r²SCAN gives WTaNaO6 in R3, No. 146 a theoretical smallest valence-to-conduction band separation at the same k-point of 4.42 eV.
PBE gives MnBe2N2 in C2/c, No. 15 a mean atomic volume of 8.2 A^3/atom.